Simulation summary

- Zr3AuC in Cmcm, no. 63, (110) facet, film thickness 12.9 Å: HSE06 theoretical energy band gap 0.00 eV
- Fe3SnGe, (10-11) film, about 8 Å thick (on the ordered crystal's own axes), with Ru for the outermost Fe: r²SCAN electron work function 4.60 eV